Simulation summary

compound & space group & theory & remark & result & experiment \\
\hline
Au(111)–baddeleyite-type HfO$_{2}$(001) interface & - & r2SCAN+rVV10 with HSE06 band edges & - & n-type Schottky barrier 2.20 eV & Au on HfO2: Schottky barrier for electrons 3.7 eV (film, internal photoemission) \\
monoclinic Ba$_{3}$As$_{14}$(010)/orthorhombic BaMgF$_{4}$(010) interface, coincidence cell 2 & - & r2SCAN+rVV10 with HSE06 band edges & - & valence band offset ΔE$_{v}$ (positive if lower in BaMgF$_{4}$) 5.76 eV; conduction band offset ΔE$_{c}$ (positive if lower in BaMgF$_{4}$) -1.95 eV & - \\
CuPd(110) on Sc2O3(110) (bixbyite structure) & - & r2SCAN+rVV10 & - & interfacial distance 2.04 angstrom & - \\
PbFI on In2Se3-oct & - & HSE06 with r2SCAN's spin-orbit shift & - & theoretical energy gap of In$_{2}$Se$_{3}$-oct 1.50 eV; theoretical energy gap of PbFI 2.77 eV & - \\
Cd$_{0.6875}$Zn$_{0.3125}$Se/Zn$_{0.25}$Cd$_{0.75}$S$_{0.875}$Se$_{0.125}$ interface on InP(001) & - & HSE06 + SOC & - & conduction band offset ΔE$_{c}$ (positive if lower in Cd0.6875Zn0.3125Se) 0.0645 eV; valence band offset ΔE$_{v}$ (positive if lower in Zn$_{0.25}$Cd$_{0.75}$S$_{0.875}$Se$_{0.125}$) 0.443 eV; theoretical energy gap of Cd0.6875Zn0.3125Se 1.56 eV; theoretical energy gap of Zn$_{0.25}$Cd$_{0.75}$S$_{0.875}$Se$_{0.125}$ 2.06 eV & - \\
SrAl$_{2}$S$_{4}$ & Cccm, No. 66 & r2SCAN+rVV10 & - & r2SCAN+rVV10 work of adhesion W$_{ad}$ with Ag(001) 0.47 J/m^2 & - \\
hexagonal Nb$_{2}$AlC(0001) on a tetragonal Cu$_{2}$ZnGeSe$_{4}$(101) substrate & - & r2SCAN+rVV10 & this method failed a lab check: work of separation & separation work 3.45 J/m^2 & - \\
Fm-3m Pt(100) on P4/nmm TaMoN(001) & - & r2SCAN+rVV10 & - & separation work 2.96 J/m^2; shortest distance across the interface 2.64 angstrom; work function of Pt minus that of TaMoN 3.08 eV & - \\
Ni(001)–PbWO$_{4}$(001) interface & - & r2SCAN+rVV10 & - & interfacial distance 1.55 angstrom & - \\
R-3c TeO3(01-12) on R-3 MgPdF6(01-12) & - & r2SCAN+rVV10 & - & separation work 2.24 J/m^2; shortest distance across the interface 1.92 angstrom; interface dipole Δ 0.296 eV & - \\
hexagonal InGaO$_{3}$ & - & DFT (r2SCAN) & - & mass density 6.71 g/cm^3; decomposition energy (negative if stable) -2 meV/atom; cohesive energy 4.72 eV atom⁻¹ & - \\
fcc Ag(110) on a zircon-type CaCrO$_{4}$(100) substrate & - & r2SCAN+rVV10 & this method failed a lab check: work of separation & separation work 0.663 J/m^2 & - \\